HSE06 hybrid DFT predicts that the Mg$_{\mathrm{In}}$-Sn$_{\mathrm{In}}$ associate in c-In$_2$O$_3$ (charge +1, spin 1/2, on the In site with 6 O at a mean 2.18 Å and the In site with 6 O at a mean 2.19 Å, about C1 symmetry, nucleus: In with 5 O at 2.09 to 2.19 Å, 2.6 Å from the atom with the most spin) (remark: the isotropic part lacks core polarization) has an A$_{iso}$(¹¹⁵In) of -185 MHz and a ¹¹⁵In anisotropic HF coupling A$_{aniso}$ (A∥ = A$_{iso}$ + 2A_aniso) of 1.18 MHz.

HSE06 hybrid DFT gives the Ca$_{\mathrm{Ga}}$-In$_{\mathrm{Ga}}$ associate in α-GaN (charge +1, spin 1, about Cs symmetry, nucleus: In with 4 N at 2.08 to 2.12 Å, part of the defect, 4.83 Å from the atom with the most spin) (remark: the isotropic part lacks core polarization) an A$_{iso}$(¹¹⁵In) of -3.68 MHz and a ¹¹⁵In anisotropic HF coupling A$_{aniso}$ (A∥ = A$_{iso}$ + 2A_aniso) of 0.23 MHz.

PBEsol on HSE06 geometries gives the Cd$_{\mathrm{In}}$-Cd$_{\mathrm{In}}$ associate in ZB InP (charge -1, spin 1/2, about C2v symmetry, nucleus: In with 4 P at 2.52 to 2.57 Å, 2.52 Å from the atom with the most spin, mean of 2 alike) (remark: probably depends on the cell's size; the isotropic part lacks core polarization) an A$_{iso}$(¹¹⁵In) of -40.8 MHz and a ¹¹⁵In anisotropic HF coupling A$_{aniso}$ (A∥ = A$_{iso}$ + 2A_aniso) of -1.11 MHz.

HSE06 hybrid DFT gives the N$_{\mathrm{O}}$-V$_{\mathrm{In}}$ associate in indium gallium zinc oxide InGaZnO$_4$ (P2/m, no. 10) (Ga and Zn ordered in rows, charge +1, spin 1/2, on the In site with 6 O at a mean 2.19 Å and the O site with 1 Ga and 3 In at a mean 2.15 Å, about C1 symmetry, nucleus: In with 6 O at 2.11 to 2.46 Å, 2.85 Å from the atom with the most spin) (remark: the isotropic part lacks core polarization) an A$_{iso}$(¹¹⁵In) of 70.3 MHz and a ¹¹⁵In anisotropic HF coupling A$_{aniso}$ (A∥ = A$_{iso}$ + 2A_aniso) of 4.32 MHz.